Task: estimate the r2SCAN+rVV10 result for the (001) face of monoclinic Ag3BiTe4 in C2/m (terminated by Te over AgBi and, on the other side, terminated by Ag2Te2 over Te).
Answer: mean surface energy 0.54 J/m² and mean tensile surface stress averaged over directions 0.1 N/m

Task: estimate the DFT (r2SCAN) result for the (101) face of tetragonal Sc2Mg2Ag in I4/mmm (terminated by Ag over Mg and, on the other side, terminated by Mg over Sc).
Answer: mean surface energy 1.20 J/m² and mean tensile surface stress averaged over directions 1.1 N/m

Q: What does DFT (r2SCAN) give for the (110) face of tetragonal CdZnGe2As4 in I-4 (terminated by CdGeAs2 over As and, on the other side, terminated by As over ZnGe)?
A: The mean surface energy is 0.63 J/m² and the mean tensile surface stress averaged over directions is 0.8 N/m.

Task: estimate the DFT (r2SCAN) result for the (10-10) surface of SrRh6SiAs3 in P-6m2 (ending in 2 As over Rh and, on the other side, ending in Rh over 2 Rh).
Answer: mean surface energy 1.36 J/m² and mean tensile surface stress averaged over directions 0.2 N/m

Task: estimate the DFT (r2SCAN) result for the (001) face of tetragonal Ba2InGa3Al4 in P-4m2 (terminated by a half layer of Ba over Ga and, on the other side, terminated by a half layer of Ba over Al).
Answer: mean surface energy 0.99 J/m² and mean tensile surface stress averaged over directions 1.0 N/m

Q: What does DFT (r2SCAN) give for the (100) face of β-brass (CuZn) in Pm-3m (terminated by Cu over Zn and, on the other side, terminated by Zn over Cu)?
A: The mean surface energy is 1.60 J/m² and the mean tensile surface stress averaged over directions is 1.8 N/m.

Q: What does DFT (r2SCAN) give for the (101) face of tetragonal SmRhSi3 in I4mm (terminated by Sm over Si and, on the other side, terminated by Si over Si and Rh)?
A: The mean surface energy is 1.42 J/m² and the mean tensile surface stress averaged over directions is 1.4 N/m.

Q: What does DFT (r2SCAN) give for the (011) face of wurtz-kesterite Li2CoSnS4 (terminated by 0.5 Li (out of LiS) over S and, on the other side, terminated by Li0.5S (out of LiS) over CoS)?
A: The mean surface energy is 0.50 J/m², the filled surface states above valence top is 0.42 eV, the empty surface states below conduction bottom is 0.61 eV and the mean tensile surface stress averaged over directions is 0.1 N/m.

Task: estimate the DFT (r2SCAN) result for the (001) face of double perovskite Sr2CaMoO6 (terminated by 2 O over CaMo and, on the other side, terminated by O over 2 Sr).
Answer: mean surface energy 1.01 J/m², filled surface states above valence top 0.60 eV and mean tensile surface stress averaged over directions 0.9 N/m

Task: estimate the r2SCAN+U result for the (110) surface of Ba2CoGe2O7 in P-421m (ending in Ba over 2 O and, on the other side, ending in GeO over 2 O).
Answer: mean surface energy 0.98 J/m², empty surface states below conduction bottom 0.55 eV and mean tensile surface stress averaged over directions -0.1 N/m

Task: estimate the DFT (r2SCAN) result for the (111) face of CsCl-type ZrZn (terminated by Zr over Zn and, on the other side, terminated by Zn over Zr).
Answer: mean surface energy 1.98 J/m² and mean tensile surface stress averaged over directions 1.1 N/m

Task: estimate the DFT (r2SCAN) result for the (11-1) face of monoclinic Be2Ge2AsP3 in C2 (terminated by BeP over GeP and, on the other side, terminated by P over BeGe).
Answer: mean surface energy 1.07 J/m², empty surface states below conduction bottom 0.52 eV and mean tensile surface stress averaged over directions 0.6 N/m